[r²SCAN+rVV10 with HSE06 band edges] orthorhombic germanium disulfide in Fdd2: p type limit above valence band = 0.40 eV
[r²SCAN+rVV10 with HSE06 band edges] zinc-blende cadmium telluride: p type limit above valence band = -0.25 eV, n type limit below conduction band = -0.28 eV